Q: What does RPBE//rev-vdW-DF2 give for the reaction Mo(C₆H₆)₂* → Mo(cyclo[CCHCHCHCHCH])(C₆H₆)* + H* on Mo(321) precovered with 6.6 CO per nm² (surface cell area 1.67 nm²)?
A: The apparent activation energy relative to the gas-phase reactant is 0.96 eV.

Q: What does optB88-vdW//rev-vdW-DF2 give for the reaction Ru(cymene)(tmm)* → Ru(cyclo[C(C(CH3)2)CHCHC(CH3)CHCH])(tmm)* + H* on Ru(0001) precovered with 7.5 O per nm² (1.59 nm² cell, cymene: p-cymene, tmm: trimethylenemethane) (remark: the same calculation in rev-vdW-DF2 missed its lab check on clean surfaces' barriers; the barrier may be too high, as the path starts above the reactants' lowest state; any barrier to entering the layer is left out)?
A: The apparent activation energy relative to the gas-phase reactant is -0.29 eV.